DFT results

Task: estimate the DFT (r2SCAN) result for Sr₂Pd₂Zn₃ (C2/m).
Answer: elastic tensor component C46 2.1 GPa

Q: What does DFT (r2SCAN) give for CuAsO₄ (C2/c)?
A: The calculated smallest direct gap is 1.30 eV.